InGaZnO₄ in a low-density amorphous state at 5.24 g/cm³, O atom (bonded to 1 In, 1 Ga and 1 Zn; 3.24 Å from the defect) at an O vacancy (charge 0; the missing O was bonded to 1 In, 1 Ga and 1 Zn; nearest metals Ga at 1.4 Å, Zn at 1.8 Å, In at 2.2 Å, Zn at 3.0 Å and In at 3.5 Å) by DFT-r2SCAN (remark: such values missed their lab check; a learned potential made the glass) -> quadrupole coupling C_Q of ¹⁷O 5.15 MHz, field-gradient asymmetry η 0.35